1. B5N4As (No. 44): DFT (PBEsol) formation energy -0.63 eV/atom
2. CuCsSe (No. 63), (100) surface plane, 5.4 Å film: HSE06 hybrid DFT calculated band gap 2.21 eV
3. GaRh2YSi (No. 129), point defect v(Y)×, 30-atom cell, from the pure elements: r2SCAN meta-GGA formation energy 4.08 eV
4. GaZn3AgS5 (No. 1), point defect Tl(Zn) (site 4 of 6), 1 in 12: r2SCAN meta-GGA calculated widest gap near the Fermi level 0.813 eV, calculated gap between filled and empty levels 0.225 eV
5. MnCa2N3 (No. 2), (001) surface plane, 5.8 Å film: r2SCAN meta-GGA electron affinity 2.72 eV
6. BaNiGa2 (Cmcm), (001) surface, 7.1 Å film: HSE06 hybrid DFT calculated band gap 0.00 eV
7. MoN (No. 194): optB88-vdW (remark: doubtful: the average over energy may be far from the value at the Fermi level itself, and can even change the other way) density of states within about 0.4 eV of the Fermi level 0.418 states/eV per atom
8. SnCdKCs (No. 38), point defect K(Cs)×, 32-atom cell, from the pure elements: r2SCAN+D3(BJ)+SOC formation energy -0.02 eV
9. ordered FeIr2Ga0.5Al0.5 (No. 123), point defect Ga(Ir)×, 32-atom cell: r2SCAN meta-GGA density of states within about 0.4 eV of the Fermi level 0.570 states/eV per atom, spin polarisation near the Fermi level -44.74 %, net spin moment of the cell 35.21 μB, largest spin moment on one atom 3.434 μB
10. Cu4BaP2 (No. 166): r2SCAN meta-GGA lattice constant a 4.061 Å, lattice constant c 24.42 Å
11. Li5HF4 (No. 166): HSE06 hybrid DFT calculated widest gap near the Fermi level 6.518 eV, calculated gap between filled and empty levels 6.518 eV
12. Fe2BaH6, (10-11) slab, about 9 Å thick (on the ordered crystal's own axes), with Cl for the outermost H: PBEsol+DMFT (remark: doubtful: the cells may differ in a second way, such as a distortion that only some of them made, so their differences needn't come from the stated change) largest lasting moment of a d shell in the paramagnet 2.468 μB, largest instantaneous moment of a d shell 2.640 μB
13. KNaLi2Ti2Cr2Se8 (C2/m): r2SCAN meta-GGA largest spin moment on one atom 3.255 μB, energy of mixing from NaLiTiCrSe4 and KLiTiCrSe4 in the P2/m structure 4.390 meV/atom
14. AlCuSSe (No. 9): r2SCAN meta-GGA volume 19.9 Å³/atom
15. Ge2Si2C (Imm2), B substituting for Si (site 1 of 4), 1 in 20: r2SCAN meta-GGA density of states within about 0.4 eV of the Fermi level 0.091 states/eV per atom
16. ZnSr2Ba, (110) slab, about 8 Å thick (on the ordered crystal's own axes), with Ca for the outermost Ba: HSE06 hybrid DFT (remark: doubtful) density of states within about 0.2 eV of the Fermi level 0.960 states/eV per atom
17. AlRu2Nb (No. 225): r2SCAN meta-GGA density of states within about 0.4 eV of the Fermi level 0.079 states/eV per atom
18. ordered Hf0.6Ti0.4SSe (No. 8): optB88-vdW (remark: doubtful: it includes the strain energy of another functional's geometry) formation energy -1.54 eV/atom
19. Cs3GeF7 (No. 127), point defect v(Cs)× (10-fold site), 44-atom cell: r2SCAN meta-GGA net spin moment of the cell 1 μB, largest spin moment on one atom 0.295 μB
20. AlPtMo3Nb3 (No. 146), point defect Hg(Al), 1 in 4: DFT (PBEsol) density of states within about 0.4 eV of the Fermi level 1.039 states/eV per atom
21. GaTi3N2 (No. 194), point defect Zr(Ti) (3-fold site), 1 in 24: r2SCAN meta-GGA density of states within about 0.4 eV of the Fermi level 0.471 states/eV per atom
22. D03 PrMg3, (110) surface plane, 5.2 Å film: DFT (PBEsol) (remark: doubtful: the run may have ended in a false, metastable or unconverged electronic or spin state) surface energy 0.92 J/m2
23. ordered InP0.25As0.25Sb0.5 (No. 156), (11-20) surface plane, 11.0 Å film: r2SCAN+rVV10 ionization energy 4.98 eV
24. Ba2GaSn6 (Fm-3m), Al substituting for Ga, 1 in 4: r2SCAN meta-GGA substitution energy 0.24 eV